Computed values

| Formula | Symmetry | Theory | ΔH_f [eV/atom] |
|---|---|---|---|
| Ba1 Ge2 Mg1 Pt1 | No. 119 | PET-OMat-S (machine-learned potential) | -0.60 |